Calculated properties

| Formula | Space group | Functional | Heat of formation [eV atom⁻¹] |
|---|---|---|---|
| MoSeBr | F-43m | HSE06+D3 | -0.70 |